DFT results

At the r2SCAN level, CaRh2GeSi (I4mm) shows a Fermi-level density of states of 0.27 per eV per atom.

At the r2SCAN level, ScPt9Sn2 (P4/mmm, No. 123) shows a Fermi-level density of states of 0.47 per eV per atom.

At the r2SCAN level, Ti3Cr2Ga6 (Pmmn, No. 59) shows a Fermi-level density of states of 0.67 per eV per atom.

According to r2SCAN, YFeNi2 (R-3m, No. 166) has a Fermi-level density of states of 0.48 per eV per atom.

According to r2SCAN, Ca3NbO6 (R-3, No. 148) has a Fermi-level density of states of 0.75 per eV per atom.

According to r2SCAN+rVV10, PdAlTe2 (R3m) has a Fermi-level density of states of 0.41 per eV per atom.

At the r2SCAN level, Pd6GaSb (P4/mmm, No. 123) shows a Fermi-level density of states of 0.26 per eV per atom.

According to r2SCAN, Sc2MnSnC (P4/mmm, No. 123) has a Fermi-level density of states of 0.18 per eV per atom.

At the r2SCAN level, Fe4Ni15As (P4/mmm, No. 123) shows a Fermi-level density of states of 0.63 per eV per atom.

According to r2SCAN, Y2MnPt3Ga4 (P-4m2, No. 115) has a Fermi-level density of states of 0.56 per eV per atom.

According to r2SCAN, PtZn2Ga8 (C2/m, No. 12) has a Fermi-level density of states of 0.28 per eV per atom.

According to r2SCAN, GdY2PdPt2In3 (Amm2, No. 38) has a Fermi-level density of states of 0.69 per eV per atom.

At the r2SCAN level, Ta2Fe6B (I4/mmm, No. 139) shows a Fermi-level density of states of 0.72 per eV per atom.

At the r2SCAN level, TiIn (Pnma) shows a Fermi-level density of states of 0.50 per eV per atom.

According to r2SCAN, Au6ZnGe2 (C2/m, No. 12) has a Fermi-level density of states of 0.33 per eV per atom.

According to r2SCAN, Sn (Pm-3m) has a Fermi-level density of states of 0.55 per eV per atom.

According to r2SCAN, Ca2LaPt2 (P21/m) has a Fermi-level density of states of 0.44 per eV per atom.

At the r2SCAN+rVV10 level, Ba2ZnGaN (P21/m, No. 11) shows a Fermi-level density of states of 0.42 per eV per atom.

According to r2SCAN, Ca2RhPd3Sb4 (P-4m2) has a Fermi-level density of states of 0.54 per eV per atom.

At the r2SCAN level, ScNb4Mn5 (P4/mmm, No. 123) shows a Fermi-level density of states of 0.66 per eV per atom.

At the r2SCAN level, Ta2Nb3Ru3 (R3m, No. 160) shows a Fermi-level density of states of 0.36 per eV per atom.

At the r2SCAN level, CrFe2Pt9 (P4/mmm, No. 123) shows a Fermi-level density of states of 0.94 per eV per atom.

At the r2SCAN level, Ca3Rh3Si2 (Pnma, No. 62) shows a Fermi-level density of states of 0.46 per eV per atom.

At the r2SCAN level, Ni3AuP8 (R-3, No. 148) shows a Fermi-level density of states of 0.30 per eV per atom.